Simulation summary

Crystal & Space group & System & Theory & Result \\
\hline
Ni2Pt7 & P-31m, No. 162 & (11-20) surface plane, 4.7 Å slab & hybrid DFT (HSE06) & mean density of states in a window of roughly ±0.2 eV centred on EF 0.451 states/eV per atom; spin polarization ratio near the Fermi energy 8.58 %; highest spin magnetic moment among all atomic sites 1.462 μ_B \\
CoZrSi & Pnma, No. 62 & (100) surface plane, 16.0 Å slab & v2-sregTM & mean density of states in a window of roughly ±0.2 eV centred on EF 0.739 states/eV per atom \\